Simulation summary

crystal & case & method & remark & effective coordination number of Mg & mean bond length of Mg [Å] & effective coordination number of Hf & mean bond length of Hf [Å] & effective coordination number of O & mean bond length of O [Å] \\
\hline
P42/nmc-phase HfO₂ with 3.12% Mg cation substitution, charge-compensated by vacancies on 1.56% of O sites, plus uncompensated vacancies on another 1.56% of O sites & stress-free, Hf₃₁MgO₆₂ SQS supercell, one configuration & r²SCAN+rVV10 & the tetragonal cell is distorted, and is tetragonal only on average & 4.9 & 2.071 & 6.5 & 2.131 & 3.3 & 2.131 \\